Computed values

La2Pt2SbP [P3m1, No. 156] by SOGGA -> density of electronic states g(E) within roughly 0.2 eV on either side of the Fermi level 0.443 states/eV per atom
TiPtGa(11-20) [P63/mmc, No. 194], 6.5 Å film by r²SCAN -> density of electronic states g(E) within roughly 0.2 eV on either side of the Fermi level 0.930 states/eV per atom